- GaAl2P3(11-20) surface (space group P3m1, No. 156), thickness t = 7.7 Å: PET-OMAD-S+D3(BJ) (machine-learned potential) surface energy per unit area 1.26 J/m2
- LaB6 (space group Pm-3m), (111) surface, 7.2 Å film: PW91 calculated band gap E_g 0.00 eV
- AlInGa4P4As2(010) surface (space group Cm, No. 8), thickness t = 17.8 Å: HSE06@PBE calculated band gap E_g 1.42 eV
- Sn2SSe3 (space group P21/m, No. 11), nanosheet, layer count 1: PBE+D3(BJ) VBM depth below vacuum 5.97 eV